Computed values

Formula  Symmetry  Case  Method  Remark  Result
NbSi$_{2}$  P6$_{2}$22, #180  Hf diffusing by the vacancy mechanism, on Nb's site, paired with a vacancy of Nb  r2SCAN  -  Bader charge of Hf in the lowest-energy configuration 1.38 e; local magnetic moment on Hf in the most stable configuration 0 μ_B; defect relaxation volume in the ground state -0.7 Å3; d$_{min}$(Hf-Si) in the lowest-energy configuration 2.64 Å; d$_{min}$(Hf-Nb) in the lowest-energy configuration 3.22 Å
amorphous In-Ga oxide (In:Ga = 1:5)  -  O atom (bonded to 1 In and 2 Ga; 3.93 Å from the defect) at an O vacancy (charge +2; the missing O was bonded to 3 Ga; nearest metals Ga at 2.2 Å, Ga at 2.3 Å, Ga at 2.3 Å, Ga at 3.4 Å and In at 3.4 Å)  LAK on r²SCAN geometries  such values missed their lab check; a learned potential made the glass  ¹⁷O quadrupole coupling C_Q (eQV_zz/h) 4.44 MHz
HfH(NH2)CpCl adsorbed on Hf/N-terminated HfN(100)  -  -  rev-vdW-DF2  -  q$_{Bader}$(ads) -0.76 e; ΔΦ$_{ads}$ at an area of 1.03 nm² per adsorbate 0.09 eV; harmonic ν$_{max}$ of the adsorbate 3442 cm^-1
clean (100) face of germanium with p(2×2)-ordered buckled dimers  -  band of the rock of CH3 bonded to Si (mixed with the antisymmetric Si-C stretch of CH3 bonded to Si; the 3rd highest in wavenumber of 3 such; 2 modes per cell) at the reacting site after the step SiMe3(NMe2) → SiMe3* + NMe2*, 1.3 nm² cell  PBEsol  the product may have lower forms  harmonic vibrational frequency (intensity-weighted average) 658 cm^-1
α-cristobalite SiO2(101) with 4.9 single silanols per nm²  -  band of the Si-O stretch of O bonded to Si and Sn (mixed with the Sn-O stretch of O bonded to Si and Sn; one mode per cell) at the reacting site after the step Sn-O-H* + HfCl4 → Sn-O-HfCl3* + HCl (earlier: SnCl4 binds at O-H and loses Cl as HCl, then H2O replaces the grafted group's Cl with OH, releasing HCl (three times)), 1.6 nm² cell  rev-vdW-DF2  the product may have lower forms  average bond length for the stretching mode 1.629 Å
first intermediate of oxidative wet etching of InAs by H$_{2}$O$_{2}$, modelled as aqueous oxidation of the In-As bond of the cluster In(OH)$_{2}$(H$_{2}$O)-AsH$_{2}$  -  no further explicit waters, etchant at 1 mol/L, multistep oxidation; at this point: with the bond whole and no new group other than water on the metal after the oxidant has split  B3LYP-D4/C-PCM  -  internuclear distance of the scissile In–As bond to the leaving group 2.621 Å
amorphous oxide of In and Ga in the atomic ratio 1:1  -  Ga atom (bonded to 4 O; to 5 O without the defect; 2.53 Å from the defect) at an O vacancy with one H 2.1 Å away (charge -1; as H on metal; the missing O was bonded to 1 In and 2 Ga; the metals nearest to the vacant site are Ga at 1.4 Å, In at 1.7 Å, Ga at 2.5 Å, Ga at 3.4 Å and Ga at 3.4 Å)  HSE06 on r²SCAN geometries  such values missed their lab check; a learned potential made the glass; the structure isn't a minimum in HSE06; metals trap two of the electrons, and in HSE06 such forms are almost never as stable as charge +1  ⁷¹Ga quadrupole coupling C_Q (eQV_zz/h) 29.5 MHz
Al diffusing along the (20$\bar{2}$1)[1$\bar{2}$10] STGB of hcp Ru  -  -  r2SCAN  this method missed its lab check  energy of Al in the substitutional position above its ground-state configuration there 0.00 eV; ΔE(Al_Ru–V_Ru) vs. the lowest-energy Al configuration there 1.86 eV
InGaZnO$_{4}$  P2/m, #10  complex formed by N on the O site and a Zn vacancy, with its cations ordered, on the O site with 2 Ga + 2 Zn neighbours at a mean 1.99 Å, net spin 1 μB at charge +2 and 2 μB at charge +1, in a metastable form at charge +2  HISS + one-dimensional multiphonon theory with HSE06 coupling  the same atoms are lower as another defect; such values missed their lab check badly, and real capture can be far faster  hole capture cross-section σ$_{p}$ at 300 K via direct multiphonon emission, defect charge q = +1 before capture 2.6e-18 cm²
the reaction SiH3Cl* → SiH2Cl* + H* on Si-terminated Mo3Si(110) precovered with 3.0 CO per nm²  -  1.35 nm² cell  rev-vdW-DF2  -  d$_{TS}$(Si-H), breaking bond 2.31 Å; TS imaginary mode frequency with a frozen slab (absolute value) 406 cm^-1; net adsorbate charge at the transition state from Bader analysis -0.53 e; ΔZPE‡ (forward) -0.07 eV
MoS2  P63/mmc  2H polytype, in tension along [10-10], other stresses relaxed  r²SCAN+rVV10  -  minimum acoustic wave modulus ρv_min² (22.5% strain in tension) 4.5 GPa
zircon-type HfSiO$_{4}$  -  complex formed by F on the O site and Ti on the Hf site, charge 0, spin 1/2, about Cs symmetry, nucleus: F with 1 Si at 1.65 Å and 1 Hf at 2.23 Å, part of the defect, 2.77 Å from the atom with the most spin  HSE06  -  Voronoi spin population of the atom 0.017 electrons; s-orbital spin population in the atom's PAW sphere 0.001 electrons; spin-up minus spin-down p occupation in the atom's PAW sphere 0.005 electrons
inward diffusion of N at the Rh(100) surface  -  the most weakly bound atom of an adsorbed layer of 10.4 N atoms/nm² (6 per cell), with the others left on the surface, from its most stable site up to 2.15 Å deep to that 2.15 to 4.3 Å deep  rev-vdW-DF2  not checked against measurements; a whole plane shifted sideways, so it may depend on the slab's size; metastable, as a structure with one of the layer's atoms under the surface lies lower  effective barrier for the overall process, ZPE not included 0.81 eV; change in the energy barrier on including zero-point energy -0.03 eV; preexponential factor A at 300 °C 8.2e+12 s⁻¹
reaction Mo(Cp)* + O* → Mo* + cyclo[CH(O)CHCHCHCH]* on Mo(110)  -  -  harmonic transition-state theory on RPBE//rev-vdW-DF2  an adsorbate's ring lies on the surface, and has nearly left its metal; the saddle has no imaginary mode on a rigid slab; the saddle is only one stage's, and another may be higher; a lower path, on which other bonds change too, may exist; the barrier may be far too high, as the path may not begin at the reactant's lowest pose; DFT didn't follow the whole path  log10 of the forward rate constant in s⁻¹ at 200 °C, per site at unit coverages -13.1; log10 of the forward rate constant in s⁻¹ at 300 °C, per site at unit coverages -8.7; log10 of the forward rate constant in s⁻¹ at 400 °C, per site at unit coverages -5.7
Zr(NMe2)4 adsorbed on bare MgO(100)  -  coverage 0.71 per nm², intact  RPBE-D3//r²SCAN+rVV10  not checked against measurements  adsorption energy (negative if bound) -2.12 eV
chlorine interstitial defect in a-In-Ga-O, In/Ga = 1/2  -  at a site where it rests at charge -1 as a chloride ion, with Cl bonded to In at 2.56 Å, In at 2.56 Å, In at 2.73 Å, Fermi level at the conduction band minimum, against ½Cl2  r2SCAN  a learned potential made the glass; not checked against measurements; one site in one model; includes a lasting rearrangement of the glass  charged-state formation energy (q = -1) -0.58 eV
the gas-phase protolysis Ir(cod)Cp + HI → Ir(cod)I + CpH  -  cod: 1,5-cyclooctadiene  r²SCAN-D4//ωB97X-D3(BJ)  the same calculation in ωB97M-V missed its lab check on activation energies; the saddle lies below the separated products  enthalpy of the singlet transition state relative to the separated reactants at 298 K 56.5 kJ mol⁻¹
a-GaF$_{3}$  -  reaction Ga(HCOO)2* + F* → Ga vacancy + GaF(HCOO)2(g) at a top Ga atom (originally bonded to 5 F), 1.39 nm² cell  RPBE//r²SCAN+rVV10  not checked against measurements; one site of one small amorphous model  energy change on desorption of the etch product 1.28 eV
cubic ZnS  -  P on the S site, net spin 1 μB at charge 0 and 0 μB at charge -1  DD-r²SCAN  such values missed their lab check  vertical luminescence energy for conduction-band electron capture, initial defect charge 0 2.27 eV; Franck-Condon photoionization energy for electron release from charge -1 3.29 eV; vertical PL energy, valence band hole captured by the defect at q = -1 0.64 eV; vertical photoionization energy for hole emission from charge state 0 1.66 eV
MgZnO$_{2}$ (Pmc21) with 6.25% of the O sites occupied by F (2.6×10²¹ cm⁻³)  -  ordered alloy, periodic array of neutral dopants, site beside 2 Mg and 2 Zn, at the undoped r2SCAN lattice, site symmetry m, no spin-orbit coupling  TASK on r²SCAN geometries  not checked against measurements; another form is close in energy, and other methods may prefer it  number of free electrons per dopant atom 1
bare (101)-oriented anatase TiO$_{2}$ substrate  -  ordered monolayer of the thiol C6H5F9S (R-SH → RS* + H*, R = 1H,1H,2H,2H-perfluorohexyl, H* on a surface anion), 2.58 molecules per nm², 1 per cell  rev-vdW-DF2  this kind of calculation missed its lab check; protons moved, so the layer isn't quite the equation's product  monolayer thickness (top atom of the uncoated surface to top atom of the molecules, excluding H) 7.0 Å
rhombohedral Bi$_{2}$Se$_{3}$  -  C on the Se site, on the 6c site with 3 Bi neighbours at a mean 2.85 Å  r²SCAN+rVV10 with HSE06 band edges  spin-orbit coupling matters here, and is left out; a charge may not be stable; this method missed its lab check  (1-/2-) charge transition level above the VBM 0.64 eV; (1-/2-) charge transition level below the CBM 0.17 eV
Zn-doped wurtzite BeO with Zn on 41.7% of cation sites  -  stress-free, one quasi-random Be28Zn20O48 cell, uniform polarization reversal through the layered hexagonal structure  r2SCAN  the same calculation in r2SCAN+rVV10 missed its lab check; real films switch at far lower fields  forward intrinsic coercive field (maximum-slope estimate from the switching path) 34.7 MV/cm; backward intrinsic coercive field (maximum-slope estimate from the switching path) 33.4 MV/cm
aqueous cleavage of the Si-O bond of Si(OH)3-OB(OH)3⁻ (a cluster model of borosilicate glass) by HF with HCl  -  3 further explicit waters, etchant at 1 mol/L, its parts already together, associative path  ωB97M-V/SMD//B3LYP-D4  this method missed its lab check  gas-phase electronic energy term in the Gibbs free energy barrier ΔG‡ at 25 °C 11.1 kJ mol⁻¹; ΔΔG‡_solv (continuum model, 25 °C) 21.1 kJ mol⁻¹; zero-point vibrational energy (ZPVE) contribution to the Gibbs energy of activation at 25 °C 3.3 kJ mol⁻¹; thermal enthalpy contribution to ΔG‡ at 25 °C -2.5 kJ mol⁻¹; entropy term (-TΔS) of the free energy barrier at 25 °C 7.2 kJ mol⁻¹